Compound; Case; Method; Remark; Mean bond distance of NH₃ with 1 neighboring cation at the surface with negative polarization charge [angstrom]; Average Bader charge q_B of NH₃ attached to 1 cation on the negatively polarised face [e]; Average metal–oxygen bond distance for O bonded to 2 cations at the negatively poled surface [angstrom]; Average partial charge (Bader) of O with cation coordination number 2 at the negative polar surface [e]; Average metal–oxygen bond distance for O bonded to 3 cations at the negatively poled surface [angstrom]; Average partial charge (Bader) of O with cation coordination number 3 at the negative polar surface [e]
a free-standing (111) film of 5 cation layers cut from polar orthorhombic (Pca21) HfO2; polar axis c, with 1 NH3 taken up on each face per 45 Å² cell; r2SCAN+rVV10; not checked against measurements; 2.29; 0.09; 2.00; -1.27; 2.13; -1.33